Calculated properties

[r²SCAN+rVV10 on rescaled r²SCAN geometries] Ti2CN (space group I4_1/amd, No. 141), one H atom captured by the N monovacancy (remark: not checked against measurements): log10 of the vacancy concentration per host atom required to trap 50% of the H at 100 °C = -31.9, log10 of the vacancy concentration per host atom required to trap 50% of the H at 400 °C = -17.7, log10 of the vacancy concentration per host atom required to trap 50% of the H at 800 °C = -11.2